DFT results

compound; functional; remark; result
abstraction SiH2Cl2(g) + H(g) → SiHCl2(g) + H2(g); r²SCAN-D4//ωB97X-D3(BJ); the same calculation in ωB97M-V missed its lab check on activation energies; enthalpic barrier at 298 K from infinitely separated reactants along the doublet reaction path -12.2 kJ/mol
reaction 2 IrAl(s) + Ir(CH2CHCH2)(CO)3(g) → Al2O3(s) + 3 Ir(s) + 19/4 C(s) + 5/4 CH4(g); RPBE//rev-vdW-DF2; this method missed its lab check, putting depositions too far uphill; "electronic energy of reaction -6.90 eV; reaction free energy at 200 °C with each gas at 1 bar -6.10 eV; reaction free energy at 300 °C with each gas at 1 bar -5.93 eV; reaction free energy at 400 °C with each gas at 1 bar -5.76 eV"